{"formula": "Ga1 O6 Sc1 Ti1 Zn1", "sg": "P-1, no. 2", "xc": "a fit to the RPA's screening (on r²SCAN's bands)", "range-separation parameter μ [Å⁻¹]": 1.42}
{"formula": "Bi1 Li1 S2", "sg": "C2/c, no. 15", "xc": "a fit to the RPA's screening (on r²SCAN's bands)", "range-separation parameter μ [Å⁻¹]": 1.20}
{"formula": "Li9 Mo1 N5", "sg": "I-4, no. 82", "xc": "a fit to the RPA's screening (on r²SCAN's bands)", "range-separation parameter μ [Å⁻¹]": 1.29}
{"formula": "As2 Ga2 Hg1 In2 P6 Sn2 Zn1", "sg": "P1, no. 1", "xc": "a fit to the RPA's screening (on r²SCAN's bands)", "range-separation parameter μ [Å⁻¹]": 1.20}
{"formula": "Ga5 In3 O20 Zn8", "sg": "P6_3/mmc, no. 194", "xc": "a fit to the RPA's screening (on r²SCAN's bands)", "range-separation parameter μ [Å⁻¹]": 1.39}
{"formula": "CdZnGe2N4", "sg": "I-4", "xc": "a fit to the RPA's screening (on r²SCAN's bands)", "range-separation parameter μ [Å⁻¹]": 1.41}
{"formula": "Ba2CaH6", "sg": "Fm-3m", "xc": "a fit to the RPA's screening (on r²SCAN's bands)", "range-separation parameter μ [Å⁻¹]": 1.19}
{"formula": "Ge1 In2 N4 Zn1", "sg": "Pmn2_1, no. 31", "xc": "a fit to the RPA's screening (on r²SCAN's bands)", "range-separation parameter μ [Å⁻¹]": 1.36}
{"formula": "Ag2 F2 S1 Se1 Sr2", "sg": "P4/nmm, no. 129", "xc": "a fit to the RPA's screening (on r²SCAN's bands)", "range-separation parameter μ [Å⁻¹]": 1.33}
{"formula": "Li4Sr2YAlSiN6", "sg": "Cm", "xc": "a fit to the RPA's screening (on r²SCAN's bands)", "range-separation parameter μ [Å⁻¹]": 1.32}
{"formula": "In2SeS", "sg": "Pmn21", "xc": "a fit to the RPA's screening (on r²SCAN's bands)", "range-separation parameter μ [Å⁻¹]": 1.21}
{"formula": "B6 Cu1 Ge1", "sg": "Cmce, no. 64", "xc": "a fit to the RPA's screening (on r²SCAN's bands)", "range-separation parameter μ [Å⁻¹]": 1.42}